Simulation summary

Within r2SCAN+rVV10, a free-standing (010) slab of polar orthorhombic (Pca21) ZrO2 with 6 cation layers (polar c axis, 1×2 supercell, clean surfaces) (remark: not checked against measurements; the k-mesh can miss a band edge) is found to have an electron affinity (from the bulk band edge, face with the higher vacuum level) of 3.96 eV and an electron affinity (from the bulk band edge, face with the lower vacuum level) of 3.26 eV.
Within HSE06 on r2SCAN+rVV10 geometries, an isolated slab with 2 metal-atom layers built from bulk P21/c HfO2 in the (001) orientation (with 2 adsorbed H2O per face in a 26 Å² surface unit cell) (remark: not checked against measurements; sensitive to the arrangement of H; the k-mesh can miss a band edge) is found to have an electron affinity (from the bulk band edge, mean of both faces) of 1.35 eV.
Within HSE06 on r2SCAN+rVV10 geometries, a self-supporting (112)-cut sheet of tetragonal anatase (I41/amd) TiO2 made up of 6 layers of cations (with 2 adsorbed H2O per face in a 29 Å² surface unit cell) (remark: not checked against measurements; sensitive to the arrangement of H; the k-mesh can miss a band edge) is found to have an electron affinity (from the bulk band edge, mean of both faces) of 3.63 eV.
Within r2SCAN+rVV10, an isolated slab with 6 metal-atom layers built from bulk P21/c Hf0.5Zr0.5O2 in the (010) orientation (layered Hf/Zr ordering, 4 adsorbed H2O per face, 27 Å² surface cell) (remark: not checked against measurements; some molecules are loosely bound and turn easily; sensitive to the arrangement of H; the k-mesh can miss a band edge) is found to have an electron affinity (from the bulk band edge, face with the higher vacuum level) of 2.55 eV and an electron affinity (from the bulk band edge, face with the lower vacuum level) of 1.37 eV.